Calculated properties

We ran scalar-relativistic Hartree-Fock on an isolated pair of neutral S and Mn atoms (lowest electronic state found, relative to the separate atoms) (remark: not checked against measurements) and found that its two-body interaction energy at 0.2 Å separation is 7690.2 eV, its two-body interaction energy at 0.25 Å separation is 4905.4 eV, its two-body interaction energy at 0.3 Å separation is 3211.4 eV, its two-body interaction energy at 0.35 Å separation is 2185.2 eV, its two-body interaction energy at 0.4 Å separation is 1538.4 eV and its two-body interaction energy at 0.45 Å separation is 1110.5 eV.
We ran scalar-relativistic CCSD(T) on a pair of neutral H and Ni atoms in vacuum (lowest electronic state found, relative to the separate atoms) (remark: not checked against measurements) and found that its two-body interaction energy at 0.6 Å separation is 29.92 eV, its two-body interaction energy at 0.7 Å separation is 15.93 eV, its two-body interaction energy at 0.8 Å separation is 8.030 eV, its two-body interaction energy at 0.9 Å separation is 3.331 eV and its two-body interaction energy at 1 Å separation is 0.511 eV.
When a pair of neutral Na and Ag atoms in vacuum (lowest electronic state found, relative to the separate atoms) is calculated with scalar-relativistic CCSD(T) (remark: not checked against measurements), the two-body interaction energy at 0.5 Å separation is 1011.6 eV, the two-body interaction energy at 0.6 Å separation is 571.4 eV, the two-body interaction energy at 0.7 Å separation is 342.3 eV, the two-body interaction energy at 0.8 Å separation is 214.5 eV, the two-body interaction energy at 0.9 Å separation is 138.6 eV and the two-body interaction energy at 1 Å separation is 90.72 eV.
When a pair of neutral H and Sr atoms in vacuum (lowest electronic state found, relative to the separate atoms) is calculated with scalar-relativistic CCSD(T) (remark: not checked against measurements; less sure, as one determinant describes the pair poorly), the two-body interaction energy at 0.8 Å separation is 26.99 eV.